HSE06@PBE predicts that the (110) face of sellaite (F$_2$Mg) (6.5 Å slab) has an ionization potential of 10.97 eV.
PBE gives the (11-20) surface of InGa4Sb5 (space group R3m) (6.7 Å film) an ionization potential of 4.60 eV.